Compound	Symmetry	Case	Method	Result	measured
L12 AgAu3	No. 221	-	r²SCAN	magnetic moment per atom 0.0 μ_B/atom	-
CdGaPTe	R3m	temperature: 300	Boltzmann equation in PET-MAD, on a structure that the potential relaxed and DFT didn't	direction-averaged lattice thermal conductivity at room temperature from the phonon BTE with a machine-learning interatomic potential 5.74 W/m·K; largest eigenvalue of the κl tensor at room temperature (MLIP + BTE) 6.88 W/m·K; phonon thermal conductivity κph in the direction where it is lowest, from the Boltzmann equation with an ML potential at room temperature 3.47 W/m·K; lattice thermal conductivity anisotropy ratio κ_max/κ_min at room temperature (BTE, machine-learned potential) 1.98; isotropic average of κl at room temperature in the absence of isotopic disorder (MLFF-based Boltzmann transport calculation) 5.86 W/m·K; mean relative phonon linewidth at room temperature (BTE, machine-learning potential) 0.98 %	-
monoclinic gadolinium niobate	-	-	r²SCAN	proportion of the positive part of the thermal expansion coefficient α at room temperature cancelled by phonons with Grüneisen parameter γ < 0, from the r2SCAN functional 0.00 %; minimum principal CTE α_min at room temperature (r2SCAN) -20.8 10⁻⁶/K; maximum directional CTE α_max (r2SCAN, 300 K) 40.8 10⁻⁶/K; spread of the three axial thermal expansion coefficients at room temperature (r2SCAN) 61.6 10⁻⁶/K; lowest axial thermal expansivity at room temperature from DFT with the r2SCAN functional -20.8 10⁻⁶/K	-
Y3MgO	Pm-3m	-	linear response in r2SCAN	electron-phonon mass enhancement parameter λ 0.23	-
YRhB2O6	C2/c	-	r²SCAN	magnetic moment per atom 0.0 μ_B/atom	-
Al2C	R-3m	-	r²SCAN	V/N 13 Å³ per atom	-
MnHg2In4Pb2	No. 10	wavelength: 633, thickness: 10	r²SCAN	lowest of the three principal plasma energies 3.87 eV; median-to-maximum ratio of the plasma frequencies along the three principal axes 0.83; reflectance R at λ = 633 nm 75 %; localized surface plasmon resonance quality factor −ε1/ε2 at 633 nm 0.93; CIE 1976 lightness (L*) 88; CIELAB a* 1	-
Cu6SnO3(10-11) slab	No. 148	-	r²SCAN	surface energy 1.0 J/m²	-
rock-salt gallium nitride	-	-	HSE06	computed Eg (direct) 4.22 eV; computed band gap with SOC 1.94 eV; mass per unit volume 7.46 g/cm^3; energy above the convex hull of competing phases 476 meV atom⁻¹	GaN (P63mc): band gap = 3.42 eV (direct); GaN (wurtzite, P63mc): band gap = 3.3 eV, density = 6.095 g/cm³ (300 K)
Cs2Pd3Te4	No. 69	temperature: 300	Boltzmann equation in r2SCAN	isotropic average of the lattice thermal conductivity at room temperature at the r2SCAN level 0.73 W/m·K; smallest principal value of the lattice thermal conductivity tensor at room temperature from the Boltzmann transport equation with r²SCAN 0.23 W/m·K; anisotropy factor κ_lat(max)/κ_lat(min) at room temperature from the BTE with the r2SCAN meta-GGA 4.42; average phonon broadening relative to mode frequency at room temperature from the BTE with the r2SCAN functional 2.40 %; ratio of coherence conductivity κc to total lattice thermal conductivity κL at room temperature (BTE with the r2SCAN functional) 7.00 %	-
Cs2ZnSnTe4(10-1) slab	No. 15	-	r2SCAN+rVV10	surface energy 0.2 J/m²	-
WMoN4	No. 187	-	HSE06 with spin-orbit coupling where it matters, averaged at 300 K, over all directions	HSE06 mean hole effective mass mh* 0.40 m_e	-
nitrosonium tetrafluoroborate	No. 62	-	BSE on r2SCAN	N K-edge XLD 20.87 Mb; BSE core-exciton binding energy of the first N K-edge peak 9.0 eV	-
CsKPdC2	C2/m	temperature: 300	r²SCAN	lattice thermal conductivity κL in the c direction at room temperature from the phonon BTE with the r2SCAN functional 9.79 W/m·K	-
WMo7O24	No. 8	-	r2SCAN+U	magnetic moment per atom 0.0 μ_B/atom	-
HfOsTe	F-43m	-	r2SCAN+rVV10	modulus of rigidity (G) 74 GPa; Young's modulus E 193 GPa	-